Computed values

Crystal  Space group  Case  Functional  Remark  γ_surf [J/m2]
ZnHfMg (100) surface  P4/nmm  8.0 Å film  r2SCAN  -  1.47
RbLiWO4  I-4  (100) surface, 5.8 Å film  r²SCAN+D3(BJ)  -  0.38
CuPd2Mg6 (11-20) surface  P-3m1  9.1 Å film  r²SCAN+SOC  doubtful: it includes the strain energy of another functional's geometry  0.93
Sc5Co4Cu  P4/mmm  (110) surface, 4.3 Å film  optB88-vdW  doubtful: it includes the strain energy of another functional's geometry  1.75
HgCdSSe (11-20) surface  P3m1  6.3 Å film  PET-OMat-S+D3(BJ) (machine-learned potential)  -  0.38
Hf5Fe4Pd  P4/mmm  (101) surface, 9.1 Å film  PET-OMat-S (machine-learned potential)  -  2.27
Au2AgZn  P4/mmm  (110) surface, 8.3 Å film  HSE12s  doubtful: it includes the strain energy of another functional's geometry  0.90
Sc3La2 (11-20) surface  R-3m  5.1 Å film  r2SCAN  -  1.08
beta-molybdenum monoboride (100) surface  -  7.8 Å film  r²SCAN+SOC  doubtful: it includes the strain energy of another functional's geometry  3.89
SnCu8 (001) surface  I4/mmm  3.7 Å film  HSE06  doubtful: it includes the strain energy of another functional's geometry  1.23
Sn2Ti2Sc2N (001) surface  I4/mmm  7.4 Å film  r2SCAN  -  0.72
ZrScGe4 (010) surface  Amm2  5.7 Å film  PBEsol  -  1.82
AlPdIrZr (110) surface  F-43m  6.7 Å film  HSE06  doubtful: it includes the strain energy of another functional's geometry  1.59
Ta2CN (110) surface  Cmc2_1  4.1 Å film  mBEEF  doubtful: it includes the strain energy of another functional's geometry  2.53
GaInPSb (100) surface  Pmm2  18.9 Å film  PET-OMAD-S (machine-learned potential)  -  0.40
PtIr2 (0001) surface  P-3m1  13.4 Å film  OFR2  -  2.81
Al3PAs2 (10-10) surface  P6_3mc  10.3 Å film  HSE06  -  0.76
BiZrHf (110) surface  I4mm  13.2 Å film  MACE-MPA-0 (machine-learned potential)  -  1.07
SrLaAgSTe2  Cmcm  (010) surface, 14.4 Å film  PBEsol  -  0.58
ZnNiPtTi (100) surface  I-4m2  7.6 Å film  r2SCAN  -  2.16
celestine (strontium sulphate)  -  (001) surface, 6.9 Å film  HSE06  -  0.38
VTi2C3 (100) surface  I4/mmm  9.0 Å film  r2SCAN  -  3.56
SrRhAuGa2  P4/nmm  (110) surface, 4.4 Å film  PBEsol  -  1.14
Cu4NiPt5 (110) surface  P4/mmm  5.8 Å film  HSE06  doubtful: it includes the strain energy of another functional's geometry  1.81